## AgZn2InTe4 [I-42m, tetragonal], Mn replacing Zn (MnZn), optimal growth conditions for forming the defect
r²SCAN+rVV10 with HSE06 band edges results
formation energy with Fermi level in mid gap: 0.05 eV

## Hf2ZrRhAu2Al3 [Amm2, orthorhombic], 197Au Mössbauer spectrum
r2SCAN results
quadrupole splitting (Au): -1.38 mm/s
field gradient Vzz (Au): -12.9 ×10²¹ V/m²
field gradient's asymmetry (Au): 0.21